DFT results

[r²SCAN] tetragonal Sr₃Zr₂O₇(100) surface [I4/mmm], outermost layer Sr₃Zr₂O₇, subsurface Sr₃Zr₂O₇: calculated band gap energy at the crystal face = 3.27 eV